First-principles data

1. Zn/Si co-substituted wurtzite GaN with cation-site fractions of 16.7% Zn and 16.7% Si, (0001) film, ε_xx = ε_yy = -2%, single SQS cell (Ga32Zn8Si8N48): r²SCAN+rVV10 (remark: not checked against measurements) lattice constant a 3.085 Å, lattice constant c 5.180 Å